DFT results

Ru(C6H6)(chd) adsorbed on Ru(10-15), chd: 1,3-cyclohexadiene; rev-vdW-DF2 (remark: some starts fell apart, so it may be short-lived); d(Ru–H) in the adsorbate: 1.93 angstrom